DFT results

## the reaction HCOOH* → CHOH* + O* on Ru(10-15) precovered with 0.6 cymene per nm², 1.69 nm² cell, cymene: p-cymene
rev-vdW-DF2 results
remark: this method missed its lab check on clean surfaces' barriers; the barrier may be far too high, as the path may not begin at the reactant's lowest pose; the search may have missed a lower arrangement of the layer; the clean surface was searched harder than the layer; the clean surface's value is doubtful; the clean surface's cell may differ in width
change in transition-state energy from the clean surface, with both energies relative to the gas: 0.07 eV

## reaction MoCp(CO)2(NO)* + O* → Mo(cyclo[CCHCHCHCH])(CO)2(NO)* + OH* on Mo(110) precovered with 4.6 O per nm², periodic surface cell of 1.75 square nanometres
rev-vdW-DF2 results
remark: this method missed its lab check on clean surfaces' barriers; the barrier may be too high, as the path starts above the reactants' lowest state; the clean surface's cell may differ in width
change in transition-state energy from the clean surface, with both energies relative to the gas: 0.65 eV

## reaction Ir(C2H4)2(acac)* → Ir(CH3C(O)CC(CH3)O)(C2H4)2* + H* on Ir(211) precovered with 4.4 Al per nm², 1.82 nm² cell, acac: acetylacetonate
rev-vdW-DF2 results
remark: this method missed its lab check on clean surfaces' barriers; the barrier may be far too high, as the path may not begin at the reactant's lowest pose; the clean surface's value is doubtful
change in transition-state energy from the clean surface, with both energies relative to the gas: -0.67 eV

## reaction SiH3CH3* → CH3* + SiH3* on Co/Si-terminated CoSi(100) precovered with 6.8 CH3 per nm², periodic surface cell of 1.17 square nanometres
optB88-vdW//rev-vdW-DF2 results
remark: the same calculation in rev-vdW-DF2 missed its lab check on clean surfaces' barriers; the layer rearranges into a higher form than its reference, and a lower one may exist; the clean surface was searched harder than the layer; the clean surface's value is doubtful
change in transition-state energy from the clean surface, with both energies relative to the gas: 1.22 eV